Computed values

Formula  Space group  Case  Method  Remark  Surface formation energy [J m⁻²]
rubidium silver antimonide RbAg3Sb2  C2/m  (201) facet  r²SCAN  -  0.28
CsCl-type MgAg(111) surface  -  -  r²SCAN  -  1.08
ScB4  P4/mbm  (221) surface  LDA  -  1.89
cobalt gallium germanide Co3Ga2Ge  Cmmm  (100) facet, nonmagnetic calculation  r²SCAN  -  1.09
BaBS3(110) surface  P1  -  r2SCAN+rVV10  -  0.43
intermetallic Hf5Sn2(0001) surface  R-3m  -  r²SCAN  -  1.42
PSe(20-1) surface  P2_1/c  -  r2SCAN+rVV10  -  0.15
Cd2TeS(10-10) surface  P3m1  -  r2SCAN+rVV10  -  0.35
Ho3Co4Ga4  Immm  (010) surface  r²SCAN  perhaps lowered by a distortion  1.29
Fe2Pt5  C2/c  (31-2) surface  r²SCAN  -  1.78
barium lutetium oxide Ba3Lu4O9  R32  (10-17) facet  r2SCAN+rVV10  -  1.28
kesterite copper magnesium tin selenide(112) surface  -  -  r2SCAN+rVV10  may be polar  0.60
barium lanthanum copper sulfide BaLaCuS3  Pnma  (101) facet  r²SCAN  -  0.56
vysotskite (palladium monosulfide)  P4_2/m  (111) facet  r²SCAN  -  0.97
strontium mercury zinc sulfide SrHg7Zn8S16  P1  (100) facet  r²SCAN  perhaps lowered by a distortion  0.36
calcium indium nitride Ca2InN  P6_3/mmc  (0001) facet  r²SCAN  -  0.70
Cu2VO3(AsO4)  Cm  (110) facet  r2SCAN+U  perhaps lowered by a distortion  0.55
lead magnesium oxide PbMgO3  R3c  (11-26) facet  r²SCAN  may be polar  1.41
K4Nb3O10  I4/mmm  (001) surface  r²SCAN  -  0.22
LiGeSbTe3  P1  (210) surface  r²SCAN  -  0.24
zinc manganese titanium oxide ZnMnTi2O6  R3  (0001) facet  r²SCAN  -  0.81
SrGaSbO5  C2/c  (110) surface  r²SCAN  -  1.26
strontium indium arsenide SrIn2As2  P6_3/mmc  (10-11) facet  r2SCAN+rVV10  -  0.86
cesium silver bismuth sulfide CsAg2BiS3  P2_1/c  (100) facet  r²SCAN  -  0.15